DFT results

Formula	System	Theory	Remark	Energy of the segregated solute minus that at its most stable site in bulk Cu [eV]
magnesium diffusion along the CSL heterointerface of Cu(111) and N-terminated TaN(0001) in the WC structure	matched at 4:3 surface cells, rotated by 30°, TaN strained by -0.6% and -0.6%	RPBE	the same calculation in r2SCAN missed its lab check; an idealized interface	-1.10
Ru transport along the coincidence interface of Cu(111) with Ti(0001)	matched at 4:3 surface cells, rotated by 30°, Ti strained by -0.6% and -0.6%	RPBE	the same calculation in r2SCAN missed its lab check; an idealized interface; metastable, as the host can rebuild around the defect; the defect probably lies lower away from the interface	-1.12
Mn diffusion along the coincidence interface of Cu(111) with N-terminated wurtzite AlN(000-1)	matched at 13:9 surface cells, rotated by 13.9°, AlN strained by -2.2% and -2.2%	GGA-PBEsol	the same calculation in r2SCAN missed its lab check; an idealized interface; may depend on the cell's width; the cell's two interfaces act on each other across the thin layer	-0.88
Co diffusion along the Σ13 (510)[001] symmetric tilt grain boundary in fcc Cu	-	RPBE	the same calculation in r2SCAN missed its lab check	0.08
Ru diffusion along the coincidence interface of Cu(111) with bcc Ta(110)	matched at 14:10 surface cells, rotated by 10.2°, Ta strained by 3.1% and -2.7%	GGA-PBEsol	the same calculation in r2SCAN missed its lab check; an idealized interface; may depend on the cell's width	-1.17
interfacial diffusion of Nb at the Cu(111)/β-Si₃N₄(0001) coincidence interface	matched at 9:1 surface cells, rotated by 0°, Si3N4 strained by -0.3% and -0.3%	GGA-PBEsol	the same calculation in r2SCAN missed its lab check; an idealized interface	-0.68
Mg diffusion along the coincidence interface of Cu(111) with two sheets of graphene	matched at 12:13 surface cells, rotated by 16.1°, graphene strained by -1.5% and -1.5%	rev-vdW-DF2	the same calculation in r2SCAN missed its lab check; an idealized interface	-0.47
C diffusion along the Cu(111)/Ti-terminated TiN(111) coincidence interface	matched at 4:3 surface cells, rotated by 30°, TiN strained by -2.4% and -2.4%	GGA-PBEsol	the same calculation in r2SCAN missed its lab check; an idealized interface	-2.19